According to r²SCAN, Ba2MgO6U (space group Fm-3m) has a wavenumber of the most intense infrared band of 568 1/cm, an I_IR of the strongest band of 3197 km/mol, a total integrated IR intensity of 7659 km/mol and a wavenumber of the highest-lying longitudinal polar phonon of 676 1/cm. At the r²SCAN level, O13Sc2Zr5 (space group R3) shows a wavenumber of the most intense infrared band of 314 1/cm, an I_IR of the strongest band of 5055 km/mol, a total integrated IR intensity of 24357 km/mol and a wavenumber of the highest-lying longitudinal polar phonon of 755 1/cm.